Compound	Space group	System	Functional	Result
NiPtSi2	Pmn2_1	nickel-site cobalt (Co(Ni)), 1-in-8 replacement	DFT (PBE)	length of lattice vector a 3.514 Å; lattice parameter b 5.389 Å; unit-cell edge length c 5.847 Å; average distance from the dopant site to its 10 nearest neighbors 2.575 Å; change in cell volume per atom -0.324 %
AlC3Ti2W2	P3m1	aluminum-site germanium (Ge(Al)) (next to 6 Al and 6 Ti), with 16.7% germanium	DFT (r2SCAN)	length of lattice vector a 3.052 Å; unit-cell edge length c 23.58 Å; average distance from the dopant site to its 12 nearest neighbors 2.934 Å; change in cell volume per atom -0.293 %